Task: estimate the DFT (PBE) result for Ge(SeO3)2 in P21/c.
Answer: cell volume per atom 14.0 A^3/atom